Calculated properties

Compound	Space group	System	Theory	Remark	Result
the gas-phase dissociative electron attachment e⁻ + InMe2(acac) → InMe(acac) + CH3⁻	-	acac: acetylacetonato	r2SCAN-D4//ωB97X-D3(BJ)	not checked against measurements	thermochemical reaction threshold ΔE(0 K) 2.65 eV
diamond cubic Si	Fd-3m	Al on Si's site next to interstitial H, charge 0	r²SCAN	such values missed their lab check; one k-point can split like atoms by about 0.3 eV; the frozen core may make Si's shifts 10 to 20% too large	initial-state Si 2p core-level shift (CLS) in binding energy vs. pristine bulk, mean over 2 atoms 4.1 Å from the defect centre 0.06 eV; Si 2p EB(defective) − EB(pristine) in the initial-state picture for an atom 4.2 Å from the defect centre -0.08 eV; initial-state Si 2p core-level shift (CLS) in binding energy vs. pristine bulk, mean over 2 atoms 4.3 Å from the defect centre -0.03 eV; Si 2p EB(defective) − EB(pristine) in the initial-state picture for an atom 4.5 Å from the defect centre 0.06 eV; Si 2p EB(defective) − EB(pristine) in the initial-state picture for an atom 5.6 Å from the defect centre 0.11 eV
gas-phase abstraction reaction of AlH(CH3)2 with OH to give AlH(CH2)(CH3) and H2O	-	-	PBE0-D3(BJ)//ωB97X-D3(BJ)	the same calculation in ωB97M-V missed its lab check on activation energies; the saddle lies below the separated products	activation enthalpy at 298 K relative to the separated reactants on the doublet surface -113.5 kJ mol⁻¹
isolated slab with 12 metal-atom layers built from bulk antipolar Pbca HfO2 in the (210) orientation	-	indices defined for lattice constants 10.0, 5.2, 5.0 Å, nothing adsorbed	r2SCAN+rVV10	not checked against measurements	mean metal–ligand bond distance ⟨d⟩ in metal layer 1 numbered from the surface and averaged over the two faces 2.061 Å; mean metal–ligand bond distance ⟨d⟩ in metal layer 2 numbered from the surface and averaged over the two faces 2.128 Å; mean metal–ligand bond distance ⟨d⟩ in metal layer 3 numbered from the surface and averaged over the two faces 2.127 Å; mean metal–ligand bond distance ⟨d⟩ in metal layer 4 numbered from the surface and averaged over the two faces 2.132 Å; mean metal–ligand bond distance ⟨d⟩ in metal layer 5 numbered from the surface and averaged over the two faces 2.133 Å; mean metal–ligand bond distance ⟨d⟩ in metal layer 6 numbered from the surface and averaged over the two faces 2.133 Å
GaAs	F-43m, cubic	ordered alloy with scandium at a site fraction x = 1/8 on the gallium sublattice, Ga7ScAs8 (F-43m), uncharged cell, stretched in the [111] direction with all other strains free to relax	r²SCAN	-	transverse strain perpendicular to the loading direction and to [1-10] at 1% tensile strain -0.2 %; transverse strain perpendicular to the loading direction and to [1-10] at 2.5% tensile strain -0.6 %; transverse strain perpendicular to the loading direction and to [1-10] at 5% tensile strain -1.1 %; transverse strain perpendicular to the loading direction and to [1-10] at 7.5% tensile strain -1.5 %; transverse strain perpendicular to the loading direction and to [1-10] at 10% tensile strain -1.8 %; transverse strain perpendicular to the loading direction and to [1-10] at 12.5% tensile strain -2.1 %
amorphous In-Ga-Zn-O (In:Ga:Zn = 4:1:1)	-	H atom (of a hydroxyl; nearest O at 0.967 and 2.26 Å; its O has Ga at 1.84 Å (which has 4 O), In at 2.20 Å (6 O)) at interstitial H (charge -1; as a hydroxyl; nearest metals Ga at 2.5 Å, Zn at 2.7 Å, In at 2.7 Å, Zn at 3.1 Å and In at 3.2 Å)	r²SCAN	such values missed their lab check, which had only other elements; a learned potential made the glass; it may ionize in a larger cell; metals trap two of the electrons, and in HSE06 such forms are almost never as stable as charge +1	²H QCC (C_Q) 0.295 MHz; quadrupolar asymmetry 0.06
gas-phase reaction CH3CH(CH3)NH2 → CH3CHCH2 + NH3	-	-	PBE0-D3(BJ)	-	magnitude of the imaginary frequency at the transition state 920 cm⁻¹; length of the breaking C-H bond in the transition state 1.78 Å; length of the breaking C-N bond in the transition state 1.577 Å; d(N–H) at the transition state for the incipient bond 1.12 Å
a 2-atom Ru cluster on bare wurtzite ZnO(10-10)	-	lowest form found, unreacted with the surface	HSE06+D3(BJ)//r2SCAN+rVV10	the same calculation in r2SCAN+rVV10 missed its lab check; rests on an intact structure that is metastable against reacting with the surface	energy released per atom when isolated adatoms aggregate into the cluster (positive if exothermic) 0.92 eV; E_(N−1) + E1 − EN (adsorbed clusters and isolated adatom) 1.84 eV; mean adsorption energy per atom relative to free atoms (positive = exothermic) 2.89 eV